We ran r2SCAN meta-GGA on neutral V(Zr) (5-fold site) in Zr2N2O (C2/m, No. 12) (30-atom cell) and found that its total magnetization of the cell is 2 Bohr magnetons and its maximum local spin moment is 0.440 Bohr magnetons. When Y6Cu2ZnAg3 (I4mm, No. 107) is calculated with DFT (PBEsol), the polycrystalline transverse sound velocity is 2.235 km/s and the Debye temperature from elastic constants is 266.2 K.